melt-quenched amorphous InGaZnO4 (quench rate 3 K/ps), O atom (bonded to 1 In, 1 Ga and 1 Zn; to 1 In, 1 Ga and 2 Zn without the defect; 2.85 Å from the defect) at an O vacancy with one H 3.7 Å away (charge -1; as H on metal; the missing O was bonded to 1 In, 1 Ga and 2 Zn; the metals nearest to the vacant site are Ga at 1.2 Å, Ga at 1.7 Å, Ga at 2.8 Å, Zn at 3.0 Å and In at 3.3 Å) by LAK on r2SCAN geometries (remark: such values missed their lab check; a learned potential made the glass; it may ionize in a larger cell; metals trap two of the electrons, and in HSE06 such forms are almost never as stable as charge +1) -> quadrupole coupling C_Q of ¹⁷O 3.60 MHz
amorphous SiO2 slab bearing 4.1 OH per square nanometer of surface, band of the O-H stretch of hydrogen-bonded OH bonded to Si (the lower in wavenumber of 2 such; one mode per cell) at the reacting site before the step O-H* + O-Hf(OH)3* → (O)2Hf(OH)2* + H2O (earlier: HfCl4 binds at O-H and loses Cl as HCl, then H2O replaces the grafted group's Cl with OH, releasing HCl (three times)), 1.5 nm² cell by PBEsol (remark: such values missed their lab check in r2SCAN+rVV10; one small patch, and a learned potential made the glass) -> harmonic wavenumber 2838 cm-1
in-plane Bi diffusion at the Cu(111)/TiN(111) coincidence interface (N-terminated TiN), matched at 4:3 surface cells, rotated by 30°, TiN strained by -2.4% and -2.4% by PBEsol (remark: the same calculation in r2SCAN missed its lab check; an idealized interface) -> segregation energy from its most stable site in bulk Cu (negative if bound) -0.11 eV
bare AlN(10-10), ordered monolayer of the thiol C10H5F17S (R-SH → RS* + H*, R = 1H,1H,2H,2H-perfluorodecyl, H* on a surface anion) by rev-vdW-DF2 (remark: not checked against measurements; a small difference, which magnifies errors; at one density or more, a packing with broken molecules is lower, so the layer may not last) -> reaction energy per added molecule (on going from 2.16 to 2.59 per nm², negative if favourable) -2.9 eV, reaction energy per added molecule (on going from 2.59 to 3.24 per nm², negative if favourable) -4.2 eV
amorphous In2O3, H atom (of a hydroxyl; nearest O at 0.980 and 1.86 Å; its O has In at 2.22 Å (which has 5 O), In at 2.30 Å (6 O), In at 2.38 Å (6 O)) at interstitial H (charge +1; as a hydroxyl; nearest metals In at 2.4 Å, In at 2.6 Å, In at 2.7 Å, In at 2.9 Å and In at 3.0 Å) by r2SCAN (remark: such values missed their lab check, which had only other elements; a learned potential made the glass) -> quadrupole coupling C_Q of ²H 0.251 MHz, field-gradient asymmetry η 0.01
fully OH-capped 4H-SiC(0001) surface, one OH per topmost Si, ordered monolayer of the aminosilane C6H17NSi (O-H* + R-SiMe2(NMe2) → O-SiMe2R* + HNMe2, R = ethyl), 2.04 molecules per nm², 1 per cell by rev-vdW-DF2 (remark: this kind of calculation missed its lab check; on the hexagonally stacked one of this polytype's two terraces) -> monolayer thickness (from the uncoated surface's top atom to the molecules', not counting H) 4.0 Å
conversion of adsorbed CHCHCCHO and adsorbed oxygen into adsorbed CHCHCCO and adsorbed OH on Rh(100) by r2SCAN+rVV10//rev-vdW-DF2 (remark: not checked against measurements) -> reaction energy (each species adsorbed separately) 0.28 eV
gaseous Si(NiPr2), name: (diisopropylamido)silicon by binary-encounter-Bethe (BEB) theory on G0W0 levels//ωB97X-D3(BJ) (remark: not checked against measurements) -> total electron-impact ionization cross section at 8 eV 0.467 Å², total electron-impact ionization cross section at 10 eV 1.15 Å², total electron-impact ionization cross section at 12 eV 2.14 Å², total electron-impact ionization cross section at 15 eV 4.59 Å², total electron-impact ionization cross section at 20 eV 9.97 Å², total electron-impact ionization cross section at 30 eV 17.4 Å²
Ru substituting for one Si atom at a depth of 5.1 Å in Si/Ti-terminated Ti5Si3(0001) by BEEF-vdW on rescaled rev-vdW-DF2 geometries (remark: the same calculation in rev-vdW-DF2 missed its lab check on pure metals; run without spin, though it may be magnetic) -> substitution energy (Ru taken from solid Ru, Si returned to solid Si) 1.68 eV
a-InGaZnO (In:Ga:Zn = 1:3:6), O atom (bonded to 2 In and 2 Zn; 2.61 Å from the defect) at an O vacancy holding one H (charge +1; as H on metal; the missing O was bonded to 3 In and 1 Zn; nearest metals In at 2.2 Å, In at 2.5 Å, Zn at 2.5 Å, In at 2.5 Å and In at 3.0 Å) by r2SCAN (remark: not checked against measurements; a learned potential made the glass; without the cell's charged background, about 0.2 eV higher per unit of positive charge; with the core hole its sign may differ) -> initial-state O 1s binding-energy shift (relative to its element's mean in the defect-free film) 0.39 eV, initial-state O 1s binding-energy shift (relative to the same atom without the defect) -0.05 eV
the reaction N2H4* → NH2NH* + H* on Mo(110) precovered with 3.6 PF3 per nm², 1.12 nm² cell by r2SCAN+rVV10//rev-vdW-DF2 (remark: not checked against measurements) -> reaction energy (each species adsorbed separately) -0.96 eV
aqueous-phase H2O + SiH3-SiH3 step cleaving the Si-Si bond (cluster representation of silicon), 1 further explicit water, in pure water, direct path with no adduct by DLPNO-CCSD(T)/CBS//B3LYP-D4 plus ωB97M-V/SMD solvation (remark: this method missed its lab check; the change with temperature is unreliable) -> log10 of the Eyring rate per bond in s⁻¹ (80 °C, in pure water) -12.9, log10 of the Eyring rate per bond in s⁻¹ (160 °C, in pure water) -9.2
cubic Y2O3 (Ia-3), Si on Y's site next to a vacancy of Y, charge -2, on the Y site with 6 O at 2.25 to 2.33 Å, atom: O with 3 Y at 2.13 to 2.22 Å, 2.6 Å from the defect by r2SCAN -> Bader charge of O (ground state) -1.42 e, change in the Bader charge of O (from the perfect crystal) 0.05 e
V_O with 2 added F near the a-HfO2/a-InGaZnO4 interface, 2.0 Å into the amorphous InGaZnO4 from interface 2 by HISS (remark: one site in one model; a metastable level in HSE06; the defect moves or rebonds away from this site; involves a charge at which the stack's own anions bond to each other; the same calculation in HSE06 missed its lab check) -> transition level above valence band of amorphous InGaZnO4 (+2/+1) 2.43 eV
Ru(acac)3* → Ru(acac)2* + acac* step on ruthenium (10-15) bearing 4.1 adsorbed CH3 per nm², 1.69 nm² cell, acac: acetylacetonate by harmonic transition-state theory on rev-vdW-DF2 (remark: this method missed its lab check on clean surfaces' barriers; any barrier to entering the layer is left out; may be too fast, as any rise to the separated fragments isn't counted) -> log10 of the reaction probability per collision from the gas (300 °C, if the layer doesn't block it) 0.0
the aqueous oxidation of the Si-Ge bond of SiH(GeH3)2-GeH3 (a cluster model of SiGe) by ClO⁻, 3 further explicit waters, etchant at 1 mol/L, multistep oxidation by ωB97M-V/SMD//B3LYP-D4 (remark: this method missed its lab check) -> electronic energy of the reactant complex relative to the separated reactants -28.7 kJ/mol, electronic energy of the first transition state relative to the separated reactants (Si-O forms) -19.9 kJ/mol, electronic energy of the intermediate relative to the separated reactants (adduct) -21.4 kJ/mol, electronic energy of the second transition state relative to the separated reactants (Ge-O forms, Si-Ge breaks and O-Cl breaks) 0.2 kJ/mol, electronic energy of the product complex relative to the separated reactants -435.3 kJ/mol
amorphous In-Ga-Zn oxide (In:Ga:Zn = 4:1:1), In atom (bonded to 6 O; 3.80 Å from the defect) at an O vacancy holding one H (charge +1; as H on metal; the missing O was bonded to 2 In, 1 Ga and 1 Zn; nearest metals Ga at 1.6 Å, Zn at 2.1 Å, In at 2.4 Å, In at 2.5 Å and Ga at 3.2 Å) by r2SCAN (remark: not checked against measurements; a learned potential made the glass; without the cell's charged background, about 0.2 eV higher per unit of positive charge; with the core hole its sign may differ) -> initial-state In 1s binding-energy shift (relative to its element's mean in the defect-free film) 0.38 eV, initial-state In 1s binding-energy shift (relative to the same atom without the defect) -0.13 eV
hydroxylated α-Al2O3(0001) (5.1 terminal OH/nm², 5.1 bridging OH/nm²), C atom (in C3H9Si; bonded to 3 H and Si; one of 3 alike) of reacted SiMe3Cl (split into C3H9Si (on O) and Cl (on Al)), coverage 0.73 per nm² by r2SCAN ΔSCF on r2SCAN+rVV10 geometries (remark: its lab check passed, but had no case like this; other products may be lower) -> core-level C 1s binding energy (from the vacuum level of the adsorbate-free surface, calibrated to one measured line) 290.45 eV
alpha-GaN, V_N-Li_Ga pair, charge -1, atom: Ga with 3 N at 1.96 to 1.97 Å, 1.9 Å from the defect by HSE06 ΔSCF on r2SCAN geometries (remark: such values missed their lab check, which had only other elements) -> core-level Ga 2p binding-energy shift (relative to the perfect crystal) -0.10 eV
CH3CH(CH3)CH3* → CH3CH(CH2)CH3* + H* step on Al-terminated D0₂₃-ZrAl3(110) by optB88-vdW//rev-vdW-DF2 (remark: the same calculation in rev-vdW-DF2 missed its lab check) -> activation barrier from the adsorbed reactant 1.46 eV, energy of the transition state relative to the gas-phase reactant 1.03 eV
monoclinic Ga2O3, Zn_Ga-Si_Ga pair, charge +1, at a 4-fold site of Ga, C1 symmetry, local vibrational mode: the highest of 4, mainly a stretch of O-Si by HSE06 at r2SCAN's lattice (remark: its lab check passed, but had no case like this) -> harmonic wavenumber 940 cm-1
reaction Cu(P(CH3)3)* → Cu* + P(CH3)3* on Al/Cu-terminated η2-CuAl(001) (axes b < c < a) by r2SCAN+rVV10//rev-vdW-DF2 (remark: the same calculation in rev-vdW-DF2 missed its lab check) -> activation barrier from the adsorbed reactant 0.99 eV
gas-phase ion-pair formation e⁻ + AlMe3(NMe3) → AlMe2(NMe3)⁺ + CH3⁻ + e⁻ by CCSD(T)//ωB97X-D3(BJ) (remark: not checked against measurements) -> thermochemical threshold energy at 0 K 8.31 eV
Na2Si2O5 glass, one He atom, at one cell's lowest site, centred 2.67 Å from the nearest atom of the undisturbed glass, closest contact He to Na 2.67 Å by r2SCAN on r2SCAN+rVV10 geometries (remark: not checked against measurements; a learned potential made the glass) -> solution energy (from the free gas, negative if bound) 0.03 eV
cubic diamond (C), Si_C-Be_C pair, charge 0 by r2SCAN (remark: such values missed their lab check; one k-point can split like atoms by about 0.3 eV) -> initial-state C 1s binding-energy shift from the perfect crystal (mean over 3 atoms 1.7 Å from the defect's centre) -0.83 eV, initial-state C 1s binding-energy shift from the perfect crystal (mean over 3 atoms 2.4 Å from the defect's centre) -1.36 eV, initial-state C 1s binding-energy shift from the perfect crystal (mean over 3 atoms 2.7 Å from the defect's centre) 0.75 eV, initial-state C 1s binding-energy shift from the perfect crystal (mean over 2 atoms 2.9 Å from the defect's centre) -0.17 eV, initial-state C 1s binding-energy shift from the perfect crystal (mean over 3 atoms 3.1 Å from the defect's centre) 0.52 eV
SiCl3F* dissociation to SiCl3* + F* over Si-terminated HfSi(210) (lattice constants b < c < a) by optB88-vdW//rev-vdW-DF2 (remark: not checked against measurements) -> reaction energy (each species adsorbed separately) -1.82 eV
diamond-cubic Ge (Fd-3m), As on Ge's site next to Bi on Ge's site, net spin 1 μB at charge +1 and 0 μB at charge 0 by r2SCAN (remark: one charge is never the lowest (negative U); it has rearranged away from the named sites; one vibration describes it poorly; such barriers missed their lab check, and real ones can be far lower) -> classical capture barrier from the configuration-coordinate curves (hole capture at charge 0) 0.17 eV
Ag(111) (clean surface), ordered monolayer of the alkyne C20H38 (R-C≡CH → RCC* + ½ H2, R = octadecyl), 3.97 molecules per nm², 2 per cell by rev-vdW-DF2 (remark: this kind of calculation missed its lab check) -> monolayer thickness (from the uncoated surface's top atom to the molecules', not counting H) 17.9 Å
a-InGaZnO (In:Ga:Zn = 1:4:1), Ga atom (bonded to 4 O; 3.68 Å from the defect) at an O vacancy holding two H (charge 0; as two H on metals; the missing O was bonded to 3 Ga; nearest metals Ga at 2.1 Å, Ga at 2.3 Å, Ga at 2.9 Å, Zn at 3.0 Å and Ga at 3.2 Å) by r2SCAN (remark: not checked against measurements; a learned potential made the glass; includes a lasting rearrangement of the glass; with the core hole its sign may differ) -> initial-state Ga 1s binding-energy shift (relative to its element's mean in the defect-free film) 0.28 eV, initial-state Ga 1s binding-energy shift (relative to the same atom without the defect) -0.11 eV
bare Re(0001), ordered monolayer of the amine C4H11N (R-NH2 → RNH2*, R = butyl), 3.81 molecules per nm², 1 per cell by r2SCAN+rVV10 on rev-vdW-DF2 geometries (remark: this kind of calculation missed its lab check; such changes were mostly too negative) -> change in work function on coating -2.79 eV
conversion of adsorbed CH2CH(O)CCH and adsorbed oxygen into adsorbed CHCCH(CH)O and adsorbed OH on Ir(100) by optB88-vdW//rev-vdW-DF2 (remark: the same calculation in rev-vdW-DF2 missed its lab check) -> activation barrier from the separately adsorbed reactants 1.14 eV
amorphous Ga-Zn oxide (Ga:Zn = 5:1), O atom (neighbours Ga at 1.84 Å (which has 4 O), Ga at 1.91 Å (5 O), Ga at 1.98 Å (5 O)), defect-free, quenched sample 5, 1 eV broadening, energy scale calibrated to ZnO's measured peak by LAK with a full core hole on r2SCAN geometries (remark: not checked against measurements; a learned potential made the glass) -> peak cross-section of the O K-edge absorption (1st of 3 peaks) 1.56 Mb, peak cross-section of the O K-edge absorption (2nd of 3 peaks) 0.54 Mb, peak cross-section of the O K-edge absorption (3rd of 3 peaks) 0.53 Mb